Relaxed structures from a DFT study of an O vacancy near the interface of SiO2 on the polar faces of GaN

They can include metastable forms and reference structures, such as a clean host or a free molecule. Learned potentials proposed many of the starting structures, and made any amorphous part.

A reaction's end (Ga79H7N75O72Si33, net moment 1 μB), relaxed in HSE06:
266
Lattice="11.4786 0 0 -0.4415 11.4701 0 0.483 -0.349 25.1699" pbc="T T T"
N 2.3 8.867 0.403
N 8.476 7.258 0.516
N 4.589 11.137 0.631
N 9.408 4.231 0.707
N 6.268 4.923 0.747
N 3.261 5.812 0.73
N 0.137 6.53 0.742
N 1.908 0.508 0.848
N 1.034 3.516 0.846
N 5.426 8.027 0.757
N 10.722 9.619 0.835
N 7.73 10.389 0.847
N 10.326 1.233 0.906
N 7.212 1.957 0.89
N 4.137 2.764 0.977
Ga 4.079 9.368 1.224
Ga 8.033 5.478 1.262
Ga 1.895 7.099 1.281
Ga 10.269 7.786 1.267
Ga 7.207 8.585 1.338
Ga 1.044 10.132 1.319
Ga 6.763 0.147 1.384
Ga 3.734 0.926 1.372
Ga 8.989 2.477 1.432
Ga 2.794 4.055 1.41
Ga 11.145 4.786 1.365
Ga 5.027 6.229 1.43
Ga 0.576 1.749 1.502
Ga 5.906 3.228 1.521
Ga 9.46 10.935 1.492
N 4.095 9.347 3.229
N 6.76 0.152 3.344
N 3.688 0.925 3.342
N 11.16 4.758 3.322
N 8.072 5.53 3.257
N 1.909 7.082 3.262
N 10.261 7.812 3.252
N 7.202 8.571 3.292
N 1.035 10.104 3.277
N 0.593 1.713 3.419
N 8.961 2.472 3.384
N 5.884 3.224 3.437
N 2.779 4.016 3.355
N 5.002 6.281 3.354
N 9.427 10.882 3.416
Ga 0.13 6.557 3.907
Ga 8.517 7.293 3.942
Ga 5.425 8.084 3.93
Ga 2.357 8.848 3.94
Ga 10.751 9.577 3.945
Ga 1.921 0.411 3.966
Ga 10.297 1.205 4.021
Ga 7.201 1.931 4.007
Ga 4.095 2.719 3.996
Ga 1.016 3.51 3.992
Ga 9.388 4.274 3.96
Ga 6.336 5.023 3.994
Ga 3.223 5.801 3.957
Ga 7.646 10.349 3.972
Ga 4.553 11.108 3.961
N 1.902 0.404 5.917
N 7.183 1.938 5.943
N 4.086 2.719 5.948
N 1.008 3.486 5.924
N 9.38 4.268 5.912
N 6.317 5.023 5.936
N 3.234 5.786 5.901
N 0.134 6.546 5.879
N 8.514 7.299 5.904
N 5.434 8.075 5.902
N 2.357 8.852 5.899
N 10.756 9.581 5.898
N 7.644 10.346 5.927
N 4.553 11.112 5.924
N 10.295 1.188 5.968
Ga 3.66 0.917 6.549
Ga 8.947 2.475 6.534
Ga 11.157 4.754 6.527
Ga 1.912 7.06 6.507
Ga 10.279 7.814 6.535
Ga 9.423 10.843 6.542
Ga 6.764 0.15 6.564
Ga 0.603 1.696 6.561
Ga 5.867 3.237 6.554
Ga 2.759 4.016 6.555
Ga 8.065 5.531 6.594
Ga 4.993 6.293 6.57
Ga 7.197 8.569 6.569
Ga 4.12 9.333 6.574
Ga 1.022 10.105 6.574
N 1.932 7.059 8.434
N 6.771 0.151 8.52
N 3.649 0.915 8.501
N 0.614 1.682 8.519
N 8.928 2.467 8.461
N 5.851 3.241 8.501
N 2.725 4.023 8.495
N 11.147 4.729 8.471
N 4.995 6.285 8.533
N 10.269 7.812 8.489
N 7.204 8.57 8.534
N 4.133 9.328 8.548
N 1.022 10.106 8.549
N 9.441 10.824 8.492
N 8.04 5.522 8.556
Ga 10.275 1.186 9.008
Ga 0.163 6.533 9
Ga 7.171 1.959 9.125
Ga 4.056 2.741 9.057
Ga 9.379 4.232 9.125
Ga 2.338 8.809 9.137
Ga 4.552 11.146 9.117
Ga 1.915 0.408 9.221
Ga 0.982 3.474 9.18
Ga 6.269 4.997 9.236
Ga 3.221 5.786 9.172
Ga 8.518 7.296 9.194
Ga 5.467 8.037 9.201
Ga 10.753 9.557 9.202
Ga 7.68 10.354 9.161
N 10.24 1.193 10.885
N 3.991 2.767 10.94
N 0.221 6.528 10.867
N 7.128 1.962 11.073
N 9.359 4.212 11.063
N 3.23 5.776 11.094
N 2.377 8.809 11.085
N 7.745 10.377 11.109
N 4.537 11.159 11.095
N 0.901 3.44 11.201
N 6.217 4.963 11.25
N 8.512 7.277 11.172
N 5.486 8.058 11.222
N 10.794 9.494 11.239
N 1.934 0.413 11.282
Ga 4.132 9.35 11.458
Ga 11.104 4.851 11.602
Ga 6.801 0.166 11.691
Ga 3.753 1.055 11.73
Ga 0.441 1.584 11.683
Ga 8.925 2.421 11.655
Ga 5.722 3.124 11.713
Ga 10.349 7.605 11.661
Ga 9.542 10.915 11.668
Ga 2.72 4.008 11.778
Ga 8.021 5.455 11.763
Ga 1.896 7.008 11.774
Ga 7.272 8.628 11.874
Ga 1.097 10.039 11.915
Ga 4.913 6.274 11.96
O 10.623 6.036 13.06
O 10.947 0.321 13.174
O 4.873 2.029 13.194
H 2.733 3.938 13.306
H 1.675 6.934 13.287
O 6.631 -0.17 13.427
O 8.937 1.984 13.414
O 8.18 5.296 13.551
O 7.398 8.944 13.666
O 1.468 9.743 13.658
O 4.772 6.374 13.787
Si 9.813 0.92 14.238
Si 9.596 5.566 14.243
Si 7.061 10.357 14.386
O 8.481 11.121 14.732
Si 4.933 2.386 14.802
O 6.03 3.597 14.887
O 3.122 8.035 14.944
O 10.123 4.238 14.972
Si 2.359 9.457 14.953
O 3.529 10.591 14.982
Si 3.906 6.636 15.125
O 3.474 2.868 15.299
O 2.8 5.441 15.307
O 9.596 6.803 15.287
O 10.565 1.664 15.456
O 5.385 1.16 15.741
O 0.953 3.478 15.686
O 6.095 10.226 15.693
Si 10.866 3.184 15.937
Si 2.471 3.98 15.912
O 7.344 5.798 16.035
Si 4.723 11.038 15.984
Si 6.753 4.272 16.172
O 1.486 9.538 16.295
Si 8.488 6.903 16.445
O 4.754 6.726 16.547
O 7.881 3.257 16.707
O 8.152 8.477 16.674
O 10.457 9.834 16.854
O 5.607 4.394 17.313
O 10.32 3.308 17.475
O 2.631 4.051 17.493
Si 0.448 9.541 17.501
Si 8.984 9.61 17.494
O 4.248 10.732 17.5
O 8.07 10.929 17.693
Si 5.238 5.879 17.865
O 9.079 6.424 17.871
Si 8.791 3.161 18.052
O 0.472 8.101 18.27
O 0.874 10.729 18.535
O 6.567 6.379 18.701
O 8.527 1.778 18.825
Si 2.713 4.792 18.904
O 4.029 5.746 18.924
Si 4.859 -0.26 19.036
Si 7.98 0.272 19.005
O 9.353 9.167 19.013
O 8.328 4.319 19.096
Si 8.104 5.926 19.068
O 6.395 0.199 19.191
O 1.407 5.716 19.157
O 3.97 1.078 19.261
Si 0.952 7.22 19.545
O 2.842 3.571 19.932
O 3.994 9.974 20.033
Si 1.181 -0.226 20.071
O 2.264 7.941 20.145
O 1.674 1.29 20.339
Si 3.132 2.028 20.279
O 8.138 11.05 20.348
Si 9.416 10.074 20.359
O 8.583 6.582 20.456
O 10.675 11.071 20.486
O 11.215 7.087 20.634
H 10.892 3.416 20.733
Si 2.827 9.242 20.914
O 1.622 10.306 21.038
Si 9.755 7.332 21.288
O 9.472 8.917 21.466
O 4.022 2.173 21.613
O 5.292 0.027 22.428
O 3.134 8.702 22.435
Si 4.86 1.518 22.814
O 9.641 6.762 22.824
O 6.069 2.332 23.521
O 4.929 4.599 23.471
O 2.516 5.708 23.5
O 5.479 8.838 23.516
O 9.851 2.302 23.603
O 11.165 4.651 23.595
O 0.866 7.874 23.626
O 8.419 4.464 23.656
O 6.98 6.558 23.693
O 7.719 -0.298 23.8
O 1.127 1.229 23.752
O 8.261 8.658 23.814
Si 2.197 8.75 23.774
O 1.807 10.317 23.807
Ga 5.55 10.609 23.813
O 9.875 10.697 23.821
Ga 6.621 4.1 23.937
Ga 0.778 6.058 23.946
Si 8.519 7.079 23.948
O 3.697 1.207 23.967
Ga 10.862 0.923 24.104
Si 9.856 3.833 24.053
Si 3.985 5.707 24.114
Si 5.631 7.415 24.17
Si 8.426 10.181 24.247
Si 2.358 0.375 24.267
H 7.651 1.588 25.036
H 1.497 3.085 24.998
H 11.15 9.347 24.987
H 4.687 2.424 25.133

A reaction's end (Ga79H7N75O72Si33, net moment 1 μB), relaxed in HSE06:
266
Lattice="11.4786 0 0 -0.4415 11.4701 0 0.483 -0.349 25.1699" pbc="T T T"
N 2.289 8.855 0.398
N 8.495 7.27 0.524
N 4.595 11.126 0.604
N 9.384 4.23 0.702
N 6.253 4.937 0.726
N 3.204 5.732 0.705
N 0.112 6.523 0.727
N 5.423 8.024 0.694
N 10.717 9.617 0.848
N 1.9 0.492 0.87
N 10.319 1.232 0.92
N 7.204 1.961 0.889
N 1.002 3.493 0.893
N 7.731 10.396 0.852
N 4.126 2.74 1.003
Ga 1.885 7.074 1.234
Ga 4.076 9.353 1.186
Ga 8.021 5.489 1.258
Ga 10.272 7.789 1.288
Ga 7.201 8.587 1.33
Ga 1.04 10.115 1.329
Ga 6.758 0.146 1.379
Ga 3.736 0.899 1.373
Ga 8.98 2.477 1.44
Ga 11.123 4.781 1.367
Ga 4.976 6.231 1.35
Ga 0.564 1.726 1.532
Ga 5.897 3.235 1.502
Ga 2.764 3.998 1.475
Ga 9.459 10.933 1.505
N 8.06 5.529 3.25
N 1.903 7.067 3.234
N 4.09 9.337 3.203
N 6.753 0.149 3.341
N 3.685 0.91 3.345
N 11.148 4.753 3.327
N 4.98 6.276 3.3
N 10.257 7.807 3.264
N 7.195 8.566 3.284
N 1.029 10.093 3.285
N 0.585 1.697 3.443
N 8.954 2.468 3.39
N 5.877 3.223 3.424
N 2.767 3.995 3.396
N 9.42 10.875 3.426
Ga 3.216 5.796 3.947
Ga 0.128 6.549 3.905
Ga 8.508 7.29 3.94
Ga 5.413 8.069 3.907
Ga 2.354 8.831 3.923
Ga 1.919 0.397 3.975
Ga 10.286 1.198 4.033
Ga 7.191 1.929 4.003
Ga 4.097 2.701 4.003
Ga 0.996 3.499 4.008
Ga 9.374 4.272 3.963
Ga 6.315 5.027 3.971
Ga 10.746 9.571 3.954
Ga 7.636 10.343 3.971
Ga 4.549 11.092 3.955
N 1.899 0.396 5.925
N 7.176 1.933 5.94
N 0.997 3.479 5.937
N 9.371 4.264 5.914
N 6.306 5.021 5.92
N 3.23 5.78 5.894
N 0.13 6.54 5.878
N 8.507 7.294 5.902
N 5.427 8.065 5.885
N 2.353 8.841 5.888
N 10.75 9.576 5.905
N 7.637 10.34 5.926
N 4.549 11.101 5.92
N 10.286 1.181 5.977
N 4.084 2.708 5.952
Ga 8.939 2.471 6.536
Ga 11.148 4.75 6.531
Ga 1.908 7.053 6.503
Ga 10.273 7.807 6.535
Ga 9.415 10.835 6.546
Ga 6.758 0.145 6.562
Ga 3.657 0.907 6.551
Ga 0.597 1.687 6.567
Ga 5.862 3.235 6.552
Ga 2.755 4.01 6.551
Ga 8.053 5.526 6.589
Ga 4.986 6.288 6.564
Ga 7.187 8.563 6.563
Ga 4.115 9.322 6.565
Ga 1.02 10.094 6.572
N 1.929 7.052 8.431
N 6.767 0.146 8.518
N 3.647 0.909 8.502
N 0.61 1.676 8.523
N 8.922 2.462 8.463
N 5.848 3.237 8.499
N 2.722 4.018 8.492
N 11.141 4.724 8.474
N 4.991 6.28 8.528
N 10.264 7.806 8.489
N 7.198 8.565 8.53
N 4.13 9.321 8.542
N 1.019 10.099 8.547
N 9.436 10.818 8.495
N 8.033 5.517 8.553
Ga 10.27 1.181 9.009
Ga 0.159 6.528 8.999
Ga 7.166 1.955 9.125
Ga 4.053 2.736 9.056
Ga 9.373 4.229 9.126
Ga 2.336 8.802 9.133
Ga 4.549 11.138 9.116
Ga 1.911 0.401 9.219
Ga 0.978 3.469 9.178
Ga 6.265 4.993 9.235
Ga 3.217 5.78 9.17
Ga 8.512 7.292 9.192
Ga 5.463 8.031 9.199
Ga 10.75 9.551 9.201
Ga 7.674 10.348 9.161
N 10.236 1.189 10.887
N 3.989 2.762 10.94
N 0.22 6.525 10.866
N 7.125 1.958 11.073
N 9.356 4.209 11.064
N 3.228 5.771 11.093
N 2.375 8.804 11.08
N 7.741 10.373 11.11
N 4.535 11.153 11.096
N 0.898 3.436 11.199
N 6.216 4.959 11.249
N 8.509 7.275 11.172
N 5.484 8.054 11.22
N 10.792 9.489 11.239
N 1.931 0.409 11.28
Ga 4.129 9.344 11.457
Ga 11.102 4.847 11.6
Ga 6.798 0.162 11.693
Ga 3.751 1.05 11.726
Ga 0.439 1.58 11.679
Ga 8.922 2.417 11.656
Ga 5.72 3.121 11.713
Ga 10.347 7.601 11.659
Ga 9.539 10.91 11.668
Ga 2.718 4.004 11.777
Ga 8.02 5.453 11.764
Ga 1.895 7.004 11.773
Ga 7.269 8.625 11.877
Ga 1.097 10.034 11.91
Ga 4.913 6.27 11.957
O 10.625 6.036 13.058
O 10.942 0.312 13.175
O 4.879 2.034 13.195
H 2.728 3.935 13.306
H 1.679 6.935 13.287
O 6.628 -0.167 13.431
O 8.938 1.983 13.415
O 8.182 5.301 13.553
O 1.493 9.747 13.649
O 7.391 8.947 13.669
O 4.786 6.37 13.785
Si 9.813 0.918 14.239
Si 9.6 5.567 14.243
Si 7.056 10.36 14.392
O 8.477 11.124 14.74
Si 4.943 2.392 14.803
O 6.046 3.598 14.891
O 3.151 8.044 14.941
Si 2.372 9.459 14.95
O 10.129 4.236 14.967
O 3.527 10.605 15.003
Si 3.925 6.64 15.124
O 3.485 2.879 15.298
O 2.812 5.453 15.308
O 9.608 6.801 15.289
O 10.576 1.665 15.45
O 5.393 1.17 15.748
O 0.965 3.486 15.679
O 6.092 10.232 15.703
Si 10.879 3.185 15.93
Si 2.481 3.99 15.908
O 7.364 5.79 16.044
Si 4.725 11.05 16
Si 6.77 4.266 16.18
O 1.481 9.523 16.281
O 4.779 6.725 16.545
Si 8.502 6.9 16.451
O 7.896 3.247 16.715
O 8.153 8.473 16.67
O 10.456 9.833 16.853
O 5.625 4.392 17.321
O 10.339 3.31 17.47
O 2.641 4.062 17.49
Si 0.451 9.542 17.491
Si 8.982 9.608 17.491
O 4.25 10.761 17.521
O 8.071 10.928 17.694
Si 5.264 5.881 17.866
O 9.099 6.43 17.878
Si 8.814 3.158 18.053
O 0.482 8.112 18.273
O 0.883 10.734 18.516
O 6.592 6.375 18.709
O 8.563 1.775 18.831
Si 2.73 4.811 18.895
O 4.051 5.756 18.922
Si 7.993 0.278 19.007
O 9.344 9.155 19.007
Si 4.872 -0.233 19.058
O 8.357 4.317 19.099
O 1.433 5.743 19.149
Si 8.131 5.924 19.077
O 6.407 0.235 19.19
O 3.979 1.1 19.306
Si 0.976 7.24 19.548
O 2.846 3.595 19.931
Si 1.176 -0.214 20.047
O 4.021 10.001 20.059
O 2.276 7.977 20.158
O 1.626 1.321 20.28
Si 3.087 2.045 20.278
O 8.138 11.041 20.348
Si 9.415 10.064 20.351
O 8.618 6.566 20.472
O 10.676 11.058 20.465
O 11.245 7.091 20.636
Si 2.84 9.277 20.928
O 1.645 10.358 21.028
Si 9.789 7.332 21.291
O 9.486 8.911 21.459
O 3.878 2.18 21.674
O 5.43 0.163 22.394
O 3.148 8.757 22.457
Si 4.814 1.571 22.822
O 9.718 6.777 22.84
O 5.078 5.195 23.445
O 2.436 5.8 23.442
O 5.649 8.899 23.405
O 5.869 2.576 23.522
O 9.839 2.286 23.608
O 8.418 4.453 23.616
O 11.154 4.619 23.586
O 0.832 7.893 23.616
O 7.086 6.614 23.669
O 7.762 -0.239 23.825
O 1.159 1.257 23.776
Si 2.182 8.736 23.78
O 8.359 8.704 23.813
O 1.74 10.294 23.83
Ga 5.59 10.658 23.776
O 9.913 10.725 23.83
Ga 6.615 4.263 23.917
Ga 0.692 6.082 23.919
O 3.74 1.081 23.992
Si 9.837 3.82 24.047
Si 8.602 7.135 23.958
Ga 10.89 0.947 24.119
H 3.292 3.557 24.093
Si 3.626 4.997 24.108
Si 5.708 7.464 24.07
Si 2.349 0.343 24.291
Si 8.461 10.225 24.259
H 7.678 1.59 25.036
H 1.496 3.05 25.046
H 11.151 9.345 24.999
H 4.66 2.421 25.158
